Calculated properties

Task: estimate the PBEsol on HSE06 geometries result for the point defect Hg_C in cubic diamond (carbon) (charge +1, spin 3/2, about Td symmetry, nucleus: Hg with 4 C at 1.94 Å, part of the defect, 1.94 Å from the atom with the most spin).
Answer: integrated spin magnetization in the atom's Voronoi volume 0.389 electrons

Task: estimate the r²SCAN on HSE06 geometries result for a nearest-neighbor P_Si–P_Ge pair in zincblende SiGe (an ordered alloy, charge +1, spin 1/2, about C3v symmetry, nucleus: Si with 4 Ge at 2.39 to 2.40 Å, 3.87 Å from the atom with the most spin, mean of 3 alike).
Answer: integrated spin magnetization in the atom's Voronoi volume 0.020 electrons

Task: estimate the DFT-HSE06 result for a nearest-neighbor Zr_Hf–Ti_Hf pair in baddeleyite-type hafnium oxide (charge -2, spin 1, about C1 symmetry, nucleus: Hf with 7 O at 2.05 to 2.25 Å, 4.02 Å from the atom with the most spin).
Answer: integrated spin magnetization in the atom's Voronoi volume 0.004 electrons and d-projected spin magnetization within the atom's PAW sphere 0.004 electrons

Task: estimate the r²SCAN on HSE06 geometries result for a nearest-neighbor Oᵢ–Sc_Si pair in 4H-silicon carbide (P6₃mc, No. 186) (4H polytype, charge 0, spin 1/2, on the quasi-cubic site of Si, about Cs symmetry, nucleus: Si with 4 C at 1.84 to 1.93 Å, 4.8 Å from the atom with the most spin).
Answer: integrated spin magnetization in the atom's Voronoi volume 0.008 electrons

Q: What does PBEsol on HSE06 geometries give for a nearest-neighbor Sc_Hf–C_O pair in HZO (Pc, No. 7) (polar orthorhombic phase, Hf and Zr in alternate (001) planes, charge 0, spin 1/2, on the O site with 2 Hf and 1 Zr at a mean 2.11 Å, about C1 symmetry, nucleus: Hf with 6 O at 2.09 to 2.39 Å and 1 C at 2.23 Å, 2.23 Å from the atom with the most spin) (remark: this charge is never the stable one)?
A: The integrated spin magnetization in the atom's Voronoi volume is 0.081 electrons.

Q: What does DFT-HSE06 give for the point defect Cu_Ge in germanium (at the measured lattice, charge 0, spin 1/2, about Cs symmetry, nucleus: Ge with 4 Ge at 2.45 to 2.47 Å, 6.12 Å from the atom with the most spin, mean of 4 alike) (remark: probably depends on the cell's size; sensitive to the k-mesh)?
A: The integrated spin magnetization in the atom's Voronoi volume is 0.017 electrons, the s-orbital spin population in the atom's PAW sphere is 0.001 electrons and the integrated p spin density inside the atomic PAW sphere is 0.011 electrons.

Q: What does DFT-HSE06 give for a nearest-neighbor V_Al–Ge_Al pair in aluminum nitride (charge +1, spin 3/2, about Cs symmetry, nucleus: Al with 4 N at 1.87 to 1.89 Å, 1.88 Å from the atom with the most spin, mean of 2 alike)?
A: The integrated spin magnetization in the atom's Voronoi volume is 0.000 electrons, the s-orbital spin population in the atom's PAW sphere is -0.003 electrons, the integrated p spin density inside the atomic PAW sphere is -0.005 electrons and the d-projected spin magnetization within the atom's PAW sphere is 0.004 electrons.

Q: What does r²SCAN on HSE06 geometries give for the point defect Agᵢ in beta-silicon nitride (P6₃/m, No. 176) (charge -2, spin 1/2, about Cs symmetry, nucleus: Si with 4 N at 1.69 to 1.75 Å, 3.2 Å from the atom with the most spin, mean of 2 alike) (remark: this charge is never the stable one)?
A: The integrated spin magnetization in the atom's Voronoi volume is 0.010 electrons.

Q: What does PBEsol on HSE06 geometries give for a nearest-neighbor Crᵢ–Zn_Si pair in silicon (charge -1, spin 5/2, about C3v symmetry, nucleus: Si with 4 Si at 2.32 to 2.41 Å and 1 Cr at 2.51 Å, 2.51 Å from the atom with the most spin, mean of 3 alike)?
A: The integrated spin magnetization in the atom's Voronoi volume is 0.125 electrons.

Task: estimate the PBEsol on HSE06 geometries result for a nearest-neighbor Mg_Ga–Ca_Ga pair in gallium nitride (charge 0, spin 1, about C1 symmetry, nucleus: Ga with 4 N at 1.92 to 1.95 Å, 1.93 Å from the atom with the most spin).
Answer: integrated spin magnetization in the atom's Voronoi volume -0.002 electrons

Task: estimate the r²SCAN on HSE06 geometries result for a nearest-neighbor Oᵢ–Ge_La pair in A-type lanthanum oxide (charge 0, spin 1/2, about C1 symmetry, nucleus: La with 8 O at 2.39 to 2.82 Å, 2.82 Å from the atom with the most spin, mean of 2 alike) (remark: this charge is never the stable one).
Answer: integrated spin magnetization in the atom's Voronoi volume -0.007 electrons

Q: What does DFT-HSE06 give for a nearest-neighbor Zr_Si–C_O pair in low quartz (silica) (charge +1, spin 1/2, about C1 symmetry, nucleus: Si with 3 O at 1.60 to 1.72 Å and 1 C at 1.82 Å, 1.82 Å from the atom with the most spin) (remark: a lower, rearranged state exists)?
A: The integrated spin magnetization in the atom's Voronoi volume is 0.039 electrons, the s-orbital spin population in the atom's PAW sphere is -0.003 electrons, the integrated p spin density inside the atomic PAW sphere is 0.002 electrons and the d-projected spin magnetization within the atom's PAW sphere is 0.013 electrons.

Q: What does PBEsol on HSE06 geometries give for the point defect Au_Ge in rutile germanium dioxide (P4₂/mnm, No. 136) (charge 0, spin 1/2, about C2h symmetry, nucleus: Au with 6 O at 1.96 to 2.10 Å, part of the defect and with the most spin)?
A: The integrated spin magnetization in the atom's Voronoi volume is 0.408 electrons.

Q: What does DD-PBE0 on HSE06 geometries give for the point defect Hf_Ga in gallium phosphide (charge 0, spin 1/2, about D2 symmetry, nucleus: Hf with 4 P at 2.49 Å, part of the defect and with the most spin)?
A: The integrated spin magnetization in the atom's Voronoi volume is 0.524 electrons.

Q: What does DFT-HSE06 give for a nearest-neighbor V_O–P_Si pair in hafnon (hafnium silicate) (charge 0, spin 1/2, about Cs symmetry, nucleus: P with 3 O at 1.61 to 1.64 Å, part of the defect, 3.06 Å from the atom with the most spin) (remark: this charge is never the stable one)?
A: The integrated spin magnetization in the atom's Voronoi volume is 0.140 electrons, the s-orbital spin population in the atom's PAW sphere is 0.049 electrons, the integrated p spin density inside the atomic PAW sphere is 0.021 electrons and the d-projected spin magnetization within the atom's PAW sphere is 0.013 electrons.

Q: What does PBEsol on HSE06 geometries give for the point defect Cu_Sn in rutile tin dioxide (charge 0, spin 3/2, about C2v symmetry, nucleus: Sn with 6 O at 2.05 to 2.08 Å, 3.69 Å from the atom with the most spin, mean of 4 alike) (remark: the ground state is unsure)?
A: The integrated spin magnetization in the atom's Voronoi volume is 0.002 electrons.

Q: What does DD-PBE0 on HSE06 geometries give for a nearest-neighbor Y_Al–Si_Al pair in α-alumina (R3̄c, No. 167) (charge 0, spin 1/2, about C3 symmetry, nucleus: Y with 6 O at 2.14 to 2.17 Å, part of the defect, 2.78 Å from the atom with the most spin) (remark: this charge is never the stable one)?
A: The integrated spin magnetization in the atom's Voronoi volume is 0.057 electrons.

Task: estimate the r²SCAN on HSE06 geometries result for a nearest-neighbor Si_In–O_P pair in indium phosphide (charge +1, spin 1/2, about Cs symmetry, nucleus: Si with 1 O at 1.62 Å and 3 P at 2.30 to 2.37 Å, part of the defect, 4.22 Å from the atom with the most spin) (remark: this charge is never the stable one).
Answer: integrated spin magnetization in the atom's Voronoi volume 0.013 electrons

Task: estimate the r²SCAN on HSE06 geometries result for the point defect Feᵢ in gallium arsenide (charge +1, spin 3/2, about C3v symmetry, nucleus: Ga with 4 As at 2.39 to 2.50 Å and 1 Fe at 2.62 Å, 2.62 Å from the atom with the most spin).
Answer: integrated spin magnetization in the atom's Voronoi volume 0.000 electrons

Task: estimate the r²SCAN on HSE06 geometries result for a nearest-neighbor N_O–Ge_Y pair in bixbyite yttrium oxide (charge +3, spin 1/2, on the Y site with 6 O at a mean 2.28 Å, about C1 symmetry, nucleus: Y with 5 O at 2.16 to 2.28 Å, 3.27 Å from the atom with the most spin).
Answer: integrated spin magnetization in the atom's Voronoi volume 0.003 electrons

Q: What does DD-PBE0 on HSE06 geometries give for the point defect Ir_Zr in monoclinic zirconia (charge +1, spin 1, about C1 symmetry, nucleus: Zr with 7 O at 2.04 to 2.39 Å, 3.37 Å from the atom with the most spin) (remark: the ground state is unsure)?
A: The integrated spin magnetization in the atom's Voronoi volume is 0.003 electrons.